DFT results

BaHAt in P-6m2 was studied in r2SCAN+rVV10, where its E_f equals -1.3 eV/atom.
Li2MgAu in F-43m was studied in r2SCAN meta-GGA, where its theoretical density equals 5.93 g/cc, its E_hull (compound itself excluded from the hull) equals 8 meV atom⁻¹, its cohesive energy per atom equals 2.50 eV/atom and its electronic DOS g(EF) equals 0.35 per eV per atom.
Within G0W0 with spin-orbit coupling, LiPbBiF₈ in I-4 is found to have a calculated energy band gap of 5.4 eV.
Within HSE06 hybrid DFT, Li₂CoO₃ in C2/m is found to have a calculated energy band gap of 2.9 eV.
Zn₂PF in I-42d was studied in r2SCAN meta-GGA, where its volume equals 17 Å3/atom.
Within HSE06 hybrid DFT, lithium cadmium borate in P-6 is found to have a total magnetic moment per atom of 0.0 μB/atom.
RaAcAu₃Pb in P3m1 was studied in isotropic Eliashberg theory in PBEsol, where its superconducting critical temperature Tc from the isotropic Eliashberg equations equals 0.2 K.
Within r2SCAN meta-GGA, Pt2CdGa in P4/mmm is found to have a theoretical density of 14.93 g/cc, an E_hull (compound itself excluded from the hull) of 121 meV atom⁻¹, a cohesive energy per atom of 4.26 eV/atom and an electronic DOS g(EF) of 0.25 per eV per atom.
Within r2SCAN meta-GGA, BaTl₂H₂ in P-3m1 is found to have an E_f of -0.3 eV/atom.
Li₂Ni₃O₅ in C2/m was studied in r2SCAN+U, harmonic, where its lowest ω_opt(Γ) (r2SCAN+U, < 0 if imaginary) equals 228 1/cm, its highest Γ-point phonon frequency without LO-TO splitting (r2SCAN+U) equals 544 1/cm, its r2SCAN+U frequency of the lowest cell-doubling zone-boundary phonon (imaginary modes listed as negative) equals -213 1/cm, its r2SCAN+U most negative phonon frequency (0 if no imaginary modes) equals -213 1/cm and its maximum phonon frequency ω_max calculated with r²SCAN+U equals 571 1/cm.
NdRe₆Si₂ in P4/mmm was studied in r2SCAN meta-GGA, where its E_f equals -0.3 eV/atom.
Rh4Ge4As2S7 in Cmc21 was studied in GGA-PBEsol, where its E_f equals -0.6 eV/atom.